Computed values

With DFT (r2SCAN), we obtain for Pt₇Sn (Fm3̄m, cubic) an absorption length at 30.4 nm (TDDFT) of 8.8 nm, an absorption length at 58.4 nm (TDDFT) of 4.6 nm, a TDDFT reflectance at 30.4 nm of 3 % and a TDDFT reflectance at 58.4 nm of 24.4 %.
Calculations on LaMnSi2 (Cmcm) with DFT (r2SCAN) yield an absorption length at 30.4 nm (TDDFT) of 53.6 nm, an absorption length at 58.4 nm (TDDFT) of 16.6 nm, a TDDFT reflectance at 30.4 nm of 0.60 % and a TDDFT reflectance at 58.4 nm of 3.12 %.
Calculations on Er3Pt2Si3 (Cmcm) with DFT (r2SCAN) yield an absorption length at 30.4 nm (TDDFT) of 11.6 nm, an absorption length at 58.4 nm (TDDFT) of 22.7 nm, a TDDFT reflectance at 30.4 nm of 2.23 % and a TDDFT reflectance at 58.4 nm of 3.94 %.
Calculations on MnP-type TeZr with DFT (r2SCAN) yield an absorption length at 30.4 nm (TDDFT) of 14.3 nm, an absorption length at 58.4 nm (TDDFT) of 47.2 nm, a TDDFT reflectance at 30.4 nm of 1.16 % and a TDDFT reflectance at 58.4 nm of 4.8 %.